[r2SCAN with semicore states] low-density a-InGaZnO₄ model with ρ = 5.24 g·cm⁻³, O atom (bonded to 1 In, 2 Ga and 1 Zn at 1.85 to 2.34 Å), non-defective cell, melt-quench realization 3 (remark: such values missed their lab check; a learned potential made the glass): ¹⁷O C_Q = 3.39 MHz